* gaseous WOF, 10 Pa in 100 Pa of N2: unimolecular rate theory on ωB97M(2)//PBE0-D3(BJ) (remark: the same calculation in ωB97M-V missed its lab check on main-group rates; spin-orbit coupling is treated only roughly; a ground state's spin is unsure) log10 of the upper limit to the total single-step unimolecular decomposition rate in s⁻¹ at 100 °C -68.8, log10 of the upper limit to the total single-step unimolecular decomposition rate in s⁻¹ at 200 °C -52.2, log10 of the upper limit to the total single-step unimolecular decomposition rate in s⁻¹ at 300 °C -41.5, log10 of the upper limit to the total single-step unimolecular decomposition rate in s⁻¹ at 400 °C -33.9
* amorphous phase of In-Ga-Zn-O with 1:1:2 cation stoichiometry, O atom (bonded to 1 In, 1 Ga and 1 Zn at 1.82 to 2.10 Å), defect-free, quenched sample 2: LAK on r²SCAN geometries (remark: such values missed their lab check; a learned potential made the glass) ¹⁷O quadrupole coupling C_Q (eQV_zz/h) 4.42 MHz
* Sr-site-substituted SrTiO3 in the perovskite structure (1 Ba per 4 f.u.), (001) film at -2% biaxial strain, space group Cmm2: r²SCAN+rVV10 (remark: not checked against measurements; for one orientation of the dopants; its symmetry isn't settled) mean Ba–X distance (X = bonded atom) 2.776 Å, shortest nearest-neighbour bond length at Ba sites 2.721 Å, Ba effective coordination number 11.8, maximum displacement of barium atoms from their ideal sites 0.09 Å, mean Sr–X distance (X = bonded atom) 2.741 Å, shortest nearest-neighbour bond length at Sr sites 2.654 Å
* gas-phase ion-pair dissociation e⁻ + Ir(O)H → IrO⁺ + H⁻ + e⁻: r²SCAN-D4//ωB97X-D3(BJ) (remark: not checked against measurements) 0 K thermochemical limit for the reaction 11.80 eV
* gas-phase ligand exchange between ScBr3 and SiH2Cl2 to form ScBr2Cl and SiH2BrCl: ωB97M-V//ωB97X-D3(BJ) (remark: not checked against measurements) enthalpy change of the reaction at 298 K 5.5 kJ mol⁻¹, reaction Gibbs energy ΔrG at 100 °C and 1 bar -1.0 kJ mol⁻¹, reaction Gibbs energy ΔrG at 200 °C and 1 bar -2.8 kJ mol⁻¹, reaction Gibbs energy ΔrG at 300 °C and 1 bar -4.7 kJ mol⁻¹, reaction Gibbs energy ΔrG at 400 °C and 1 bar -6.6 kJ mol⁻¹
* the gas-phase dissociative ionization e⁻ + ScI2 → ScI⁺ + I + 2 e⁻: r²SCAN-D4//ωB97X-D3(BJ) (remark: not checked against measurements; an electronic state is unsure) 0 K thermochemical limit for the reaction 9.98 eV
* gas-phase dissociative electron attachment e⁻ + PhOMe → Ph⁻ + OCH3, parent molecule: anisole: PBE0-D3(BJ)//ωB97X-D3(BJ) (remark: not checked against measurements) 0 K thermochemical limit for the reaction 3.24 eV
* cubic GaP, Cl(P), charge +2, no free-carrier scattering, 1e20 defects/cm³: PBEsol (partly with r²SCAN force constants) + T-matrix and Boltzmann transport (remark: the same calculation in r2SCAN missed its lab check on dopants that give free carriers; the defect's scattering is probably a little low) ⟨τph-def⁻¹⟩ at 0.5 THz (IFC perturbation only) 0.031 ns⁻¹, ⟨τph-def⁻¹⟩ at 1 THz (IFC perturbation only) 0.63 ns⁻¹, ⟨τph-def⁻¹⟩ at 1.5 THz (IFC perturbation only) 5.6 ns⁻¹, ⟨τph-def⁻¹⟩ at 2 THz (IFC perturbation only) 54 ns⁻¹, ⟨τph-def⁻¹⟩ at 3 THz (IFC perturbation only) 52 ns⁻¹
* (0001) face of beta-Si3N4 bearing 6.0 NH2 and 6.0 NH species per square nanometre, intact adsorbed Ti(OiPr)4, coverage 0.67 per nm²: r²SCAN on r²SCAN+rVV10 geometries ΔE_vac relative to the adsorbate-free surface 0.28 eV
* sulfur at the coincidence-lattice interface of rhodium (111) with the titanium-terminated (111) face of TiN, one solute atom per 1.00 nm², matched at 16:13 surface cells, rotated by 13.9°, TiN strained by -0.4% and -0.4%: RPBE (remark: the same calculation in r2SCAN missed its lab check; an idealized interface, with no sites tried inside the TiN; the conductor would break within itself first) effect of solute on work of separation, per solute atom, Rice-Wang (positive = cohesion-enhancing, negative = embrittling), TiN-side fracture surface carrying the solute -3.87 eV
* interstitial H in amorphous InGaZnO4 of low density (4.75 g/cm³), 168-atom sample no. 2: HSE06 + transition-state theory with r²SCAN prefactors (remark: a learned potential made the glass; the activation energy is too high, to judge by measurements) base-10 logarithm of the defect diffusivity in cm²/s at 100 °C in the +1 charge state -23.8, base-10 logarithm of the defect diffusivity in cm²/s at 200 °C in the +1 charge state -19.0, base-10 logarithm of the defect diffusivity in cm²/s at 300 °C in the +1 charge state -15.9, base-10 logarithm of the defect diffusivity in cm²/s at 400 °C in the +1 charge state -13.8
* substrate-free Hf0.5Zr0.5O2 film 8 cation layers thick, cut parallel to the (112) plane of the tetragonal P42/nmc crystal, indexed on a 3.6 × 3.6 × 5.2 Å cell, Hf and Zr in alternate planes, with 3 × (O replaced by NH) on each face per 37 Å² cell: r²SCAN on r²SCAN+rVV10 geometries (remark: not checked against measurements) surface energy γ (mean of both faces, relative to the crystal and free NH3 and H2O at 0 K) 2.9 J m⁻², total energy referenced to the monoclinic (P21/c) bulk crystal and isolated NH3 and H2O at T = 0 K 938.2 meV per cation, total energy of the corresponding bulk phase relative to the bulk m-phase (P21/c) 114.1 meV per cation
* a single Mo adatom on Co(0001) with Mg in a quarter of its top layer: transition-state theory on RPBE (remark: not checked against measurements; the adatom is metastable, as it's lower once it enters or rearranges the surface; a lower route may have been missed; the added element's arrangement is assumed; the prefactor is assumed, and may be tenfold off) adatom-surface atom exchange rate per path at 25 °C 1.3e-10 s⁻¹, adatom-surface atom exchange rate per path at 100 °C 4.5e-06 s⁻¹, adatom-surface atom exchange rate per path at 250 °C 0.69 s⁻¹, adatom-surface atom exchange rate per path at 400 °C 510 s⁻¹
* polar orthorhombic (Pca21) ZrO2 with Mg on 3.12% of the cation sites and compensating vacancies on 1.56% of the O sites, (111) film at -1% biaxial strain, one quasi-random Zr31MgO63 cell, uniform polarization reversal with oxygen crossing the cation planes, through Pbcm: DFT (PBEsol) (remark: the same calculation in r2SCAN+rVV10 missed its lab check; real films switch at far lower fields) forward-switching intrinsic Ec, from the steepest gradient of the energy–polarization path 14.1 MV/cm, homogeneous-switching coercive field from the path's steepest slope, backward 14.0 MV/cm
* interstitial C at the metastable form of the coincidence interface of Si-terminated NiSi2(111) with O-terminated α-quartz SiO2(0001), one solute atom per 0.88 nm², matched at 7:4 surface cells, rotated by 19.1°, SiO2 strained by 2.4% and 2.4%: r2SCAN meta-GGA (remark: not checked against measurements; an idealized interface, with no sites tried inside the SiO2; the partner has distorted; the clean interface may be only metastable; the conductor would break within itself first; the fracture surfaces are metastable; the bare oxygen-rich face may have a lower form) free-surface segregation energy (interstitial, bulk NiSi2 reference, solute on the NiSi2 fracture face, negative = binding) -2.90 eV
* 2H-AlN, N(Al), net spin 0 μB at charge 0 and 1 μB at charge -1, in a metastable form at charge -1: DD-r²SCAN mass-weighted displacement ΔQ between charge states 0 and -1 3.57 amu^½ Å, largest atomic displacement between the 0 and -1 charge states 0.57 Å